Calculated properties

Crystal  Symmetry  System  Functional  Remark  Result
Ni2GaAl  P4/mmm  -2% isotropic strain within the (110) plane  GGA-PBE  -  density of electronic states g(E) within roughly 0.2 eV on either side of the Fermi level 0.427 states/eV per atom; ⟨v_F⟩ 6.814 10⁵ m/s; energy difference ΔE with respect to the unstrained lattice 4.176 meV atom⁻¹; mean in-plane stress (negative in compression) -2.441 GPa
HfTiNb2N4  P2/m  uniaxial [010] strain of +2%  PET-OMat-S (machine-learned potential)  -  mean atomic volume 10.9 A^3/atom
BaSn3O4  -  isolated sheet  rVV10  doubtful  electron affinity 3.67 eV
β-tellurium trioxide  -  under an applied pressure of 15 GPa  HSE06@PBE  -  calculated E_g (direct) 3.117 eV